Calculations on SbPSe4 (space group P-1) with r2SCAN+D3(BJ) yield a directionally averaged hole effective mass (harmonic mean) of 0.939 m0.
Calculations on AgCuAl2S4 (space group I-42m) with LDA yield a directionally averaged hole effective mass (harmonic mean) of 0.580 m0.
Calculations on CaNb2S6 (space group C2/m) with MS-B86bl yield a directionally averaged hole effective mass (harmonic mean) of 0.812 m0.
Calculations on LuScO3 (space group R3m) (at the lattice parameters of GaScO3) with LAK yield a directionally averaged hole effective mass (harmonic mean) of 1.068 m0.
Calculations on ScGaWO6 (space group P-31c) with LDA (remark: doubtful) yield a directionally averaged hole effective mass (harmonic mean) of 2.678 m0.
Calculations on C32H22Br2O2 (space group P-1) (at 2 GPa) with SCAN (remark: doubtful) yield a directionally averaged hole effective mass (harmonic mean) of 1.094 m0.
Calculations on PbZn3Se3Te (space group Imm2) with r²SCAN (remark: doubtful) yield a directionally averaged hole effective mass (harmonic mean) of 0.657 m0.
Calculations on C24H14N2O2S2 (space group P2_1/c) with r2SCAN+D3(BJ) (remark: doubtful) yield a directionally averaged hole effective mass (harmonic mean) of 3.097 m0.
With N12, we obtain for NaZn2AlSe4 (space group Ama2) (remark: doubtful) a directionally averaged hole effective mass (harmonic mean) of 0.778 m0.
Calculations on BaAs2F8 (space group C2/m) with r2SCAN+D3(BJ) yield a directionally averaged hole effective mass (harmonic mean) of 2.969 m0.
With r2SCAN+D4, we obtain for NaBaLaBr6 (space group P3) (-1% biaxial strain parallel to (0001)) (remark: doubtful) a directionally averaged hole effective mass (harmonic mean) of 1.854 m0.
Calculations on Zn4P6N12S (space group I-43m) (uniaxial strain ∥ [111]: -4.5%) with r²SCAN (remark: doubtful) yield a directionally averaged hole effective mass (harmonic mean) of 1.955 m0.
With r2SCAN+rVV10, we obtain for Li2Si3O7 (space group Pbcm) (remark: doubtful) a directionally averaged hole effective mass (harmonic mean) of 4.715 m0.
Calculations on C6H6AlIO2 (space group P-1) (at 1 GPa) with AK13 (remark: doubtful) yield a directionally averaged hole effective mass (harmonic mean) of 3.885 m0.
Calculations on Li2MnGeSe4 (space group I-42m) with HSE yield a directionally averaged hole effective mass (harmonic mean) of 0.511 m0 and a maximum local spin moment of 4.569 μ_B.
With TASK, we obtain for C27H22N2O (space group P-1) (at 2 GPa) a directionally averaged hole effective mass (harmonic mean) of 2.158 m0.
Calculations on InB2N3 (space group P6_3/m) (at 1 GPa) with vdW-DF2 yield a directionally averaged hole effective mass (harmonic mean) of 1.534 m0.
With r²SCAN, we obtain for Cs2NaVClF5 (space group I4mm) (remark: doubtful) a directionally averaged hole effective mass (harmonic mean) of 8.175 m0.
Calculations on B3 MgSe ([001]–[110] shear strain: +1.12%) with PBEsol+D3 yield a directionally averaged hole effective mass (harmonic mean) of 0.505 m0, a strain energy per atom of 0.237 meV/atom and a τ of 0.250 GPa.
With vdW-DF, we obtain for Li3MoO3H3 (space group R3) (remark: doubtful) a directionally averaged hole effective mass (harmonic mean) of 4.044 m0.
Calculations on MgZrSi2O7 (space group C2) with MS2 yield a directionally averaged hole effective mass (harmonic mean) of 2.516 m0.
With rVV10, we obtain for C3H12AlN (space group R3m) (remark: doubtful) a directionally averaged hole effective mass (harmonic mean) of 3.079 m0.
Calculations on kyanite (Al2SiO5) (space group P-1) (-0.8% uniaxial strain along [100]) with GGA-PBEsol yield a directionally averaged hole effective mass (harmonic mean) of 2.428 m0, a strain energy per atom of 0.685 meV/atom and a σ_uniaxial (tensile > 0) of -2.646 GPa.
With r2SCAN+D3(BJ), we obtain for C18H16O4S2 (space group P2_1/c) (remark: doubtful) a directionally averaged hole effective mass (harmonic mean) of 4.389 m0.